Calculated properties

We ran r2SCAN+rVV10 on trigonal Fe5Si (space group P-3m1) and found that its largest atom-resolved magnetic moment is 2.71 μB, its μ0M is 2.12 T, its absolute DOS spin polarization at EF is 47 % and its min(E_non-FM) − EFM is 51 meV per magnetic atom.
When monoclinic Ba7MnNb4V4O24 (space group C2) is calculated with hybrid DFT (HSE06), the largest atom-resolved magnetic moment is 4.22 μB, the μ0M is 0.00 T and the min(E_non-FM) − EFM is -18 meV per magnetic atom.
We ran r2SCAN+rVV10 on cubic AcTiO3 (space group Pm-3m) (remark: the magnetic order is undecided) and found that its largest atom-resolved magnetic moment is 0.30 μB, its μ0M is 0.00 T, its absolute DOS spin polarization at EF is 0.00 % and its min(E_non-FM) − EFM is -2 meV per magnetic atom.
When rhombohedral LaNiO3 (space group R-3c) is calculated with DFT (r2SCAN), the largest atom-resolved magnetic moment is 0.98 μB, the μ0M is 0.21 T, the absolute DOS spin polarization at EF is 100 % and the min(E_non-FM) − EFM is 12 meV per magnetic atom.